Computed values

Task: estimate the PET-MAD-S 1.6 (machine-learned potential) result for Ta2WCN2 (space group P-6m2).
Answer: formation energy per atom -0.73 eV atom⁻¹

Q: What does PBEsol give for NiAs-type TiAs (space group P63/mmc)?
A: The formation energy per atom is -0.97 eV atom⁻¹.

Q: What does PBE give for ZnLiPS₄ (space group I4̄, no. 82) (remark: doubtful: it includes the strain energy of another functional's geometry)?
A: The formation energy per atom is -0.66 eV atom⁻¹.

Task: estimate the AM05 result for Al₂GaAsSb₂ (space group I4̄m2, no. 119) (remark: doubtful: it includes the strain energy of another functional's geometry).
Answer: formation energy per atom -0.19 eV atom⁻¹

Task: estimate the PBEsol result for BaB2H2 (space group P-3m1).
Answer: formation energy per atom 0.01 eV atom⁻¹

Q: What does MACE-MPA-0 (machine-learned potential) give for Nb₂TaTi (space group P4mm, no. 99)?
A: The formation energy per atom is 0.04 eV atom⁻¹.

Q: What does r2SCAN+rVV10 give for defect chalcopyrite In₂CdTe₄ (remark: doubtful: it includes the strain energy of another functional's geometry)?
A: The formation energy per atom is -0.47 eV atom⁻¹.

Task: estimate the WC result for Ag₂NiRh (space group P4/mmm, no. 123) (remark: doubtful: it includes the strain energy of another functional's geometry).
Answer: formation energy per atom 0.31 eV atom⁻¹